Calculated properties

With PBEsol+DMFT, we obtain for monoclinic WTiGe2Si2 (#5) a largest local d moment surviving at long times in the paramagnet of 0.073 Bohr magnetons, a max. instantaneous d moment of 1.631 Bohr magnetons and a mass enhancement factor of 1.062.

Calculations on orthorhombic tungsten trioxide (#60) (+1% strain applied along the [100] axis) with HSE06 (remark: without LO-TO splitting) yield a highest-frequency Γ mode without LO–TO splitting of 1110 cm⁻¹.

Calculations on Hf3ZrO8 (P-4m2) (-1.5% biaxial strain in the (100) plane) with PBEsol (remark: doubtful) yield a κl,avg (300 K) of 3.931 W m⁻¹ K⁻¹, a 300 K lattice thermal conductivity (LTC) transverse to the c axis of 4.416 W m⁻¹ K⁻¹, a c-axis phonon thermal conductivity κph at T = 300 K of 2.962 W m⁻¹ K⁻¹ and an average κL at 300 K (isotopically pure) of 3.935 W m⁻¹ K⁻¹.

With HSE06, we obtain for tetragonal Cu2IrMg (#123) (remark: doubtful: it includes the strain energy of another functional's geometry) a formation energy of -0.12 eV atom⁻¹.

Calculations on tetragonal V3S2 (#139) with r2SCAN+rVV10 yield a near-Fermi-level density of states (DOS, window half-width ≈ 0.2 eV) of 0.666 states/eV per atom.

Calculations on rhombohedral SiSbSe3 (#148) with rVV10 yield a bulk modulus K of 30 GPa.

Calculations on tetragonal CoFeSrSi2 (#119) (+1.5% isotropic strain within the (001) plane) with MS-B86bl yield a near-Fermi-level density of states (DOS, window half-width ≈ 0.2 eV) of 0.535 states/eV per atom, a strain energy per atom of 5.246 meV/atom and an average in-plane normal stress (+ tensile, − compressive) of 3.457 GPa.

Calculations on trigonal AsSeCl (#156) (+1.5% isotropic strain within the (0001) plane) with LDA yield a strain energy per atom of 3.215 meV/atom and an average in-plane normal stress (+ tensile, − compressive) of 1.541 GPa.